Calculations on GaReSi [P4/nmm] with PET-OMAD-S (machine-learned potential) yield a volume of 13.5 Å³/atom.